Computed values

MgAgAu in Imm2 / r2SCAN meta-GGA / L* value 94 / a* -5 / b* value 20 / C*$_{ab}$ 20